Computed values

[PBEsol] Sc4AlInN6 (C2/m): mean atomic volume = 10.9 A^3/atom
[PBEsol] ThGeSe (I4/mmm), neutral point defect V_Se, cell size N_atoms = 30 (remark: doubtful): electronic DOS in a window of about ±0.4 eV centered on the Fermi energy = 0.293 states/eV per atom
[PBEsol] Cs2CdSe2O6 (R-3m), Zn substituting for Cd, 1 in 4: substitution energy E_sub = -0.12 eV
[PBEsol] GeO2, (001)-oriented slab, approximately 7 Å thick: E_vac − E_CBM = 6.65 eV